1. AgP2BiSe6 (space group R-3), sheet, 1 layer: r²SCAN+D3(BJ) (remark: doubtful) ionization potential 5.84 eV
2. wurtzite MgTe (space group P63mc), (10-10) surface, 12.0 Å film: HSE06@PBE ionization potential 6.31 eV
3. Sb2S3 (space group R-3m), sheet, thickness 1 layer: PBE+D3 ionization potential 5.89 eV
4. MoSTe, sheet: DFT-PBE (remark: doubtful) ionization potential 5.88 eV
5. zinc-blende GaAs (space group F-43m), (110) surface, 22.4 Å film: DFT-PBE ionization potential 4.90 eV [measured: ionisation energy 5.47 eV ((110) face, 300 K, photoelectric threshold)]
6. Sc2InN3, (001) film, about 10 Å thick ({110} on the underlying cubic axes), with Y for the outermost Sc: PW91 ionization potential 2.86 eV
7. Al2GeSiO7(010) surface (space group Cm), film 11.8 angstroms in thickness: DFT-r2SCAN ionization potential 7.38 eV
8. chalcopyrite AgGaS2(110) surface (space group I-42d), film 10.2 angstroms in thickness: PW91 ionization potential 6.00 eV
9. In6Se5S (space group Cm), sheet, 2 layers: PBE+D3(BJ) (remark: doubtful) ionization potential 5.74 eV
10. wurtzite InAs(10-10) surface (space group P6_3mc), film 11.2 angstroms in thickness: RPBE ionization potential 4.67 eV [measured: InAs (F-43m): ionisation energy 5.42 eV]
11. Si2GeSn (space group P3m1), (11-20) surface, 4.0 Å film, hydrogen-capped: DFT-PBEsol ionization potential 5.41 eV
12. Ga3AlIn2N6(10-10) surface (space group P31m), film 14.8 angstroms in thickness: optB88-vdW ionization potential 5.57 eV
13. PbTe, sheet: rev-vdW-DF2 ionization potential 4.33 eV
14. Sr2H3I(11-20) surface (space group P-3m1), film 10.6 angstroms in thickness: DFT-HSE06 ionization potential 4.15 eV
15. SnGe3 (space group P3m1), (11-20) surface, 6.2 Å film, hydrogen-capped: DFT-PBEsol ionization potential 4.94 eV
16. rocksalt AlN(001) surface, film 16.2 angstroms in thickness: DFT-PBE ionization potential 4.71 eV [measured: AlN (P63mc): ionisation energy 9.5 eV (air-exposed epitaxial film, unchanged after sputter and anneal, synchrotron ARUPS)]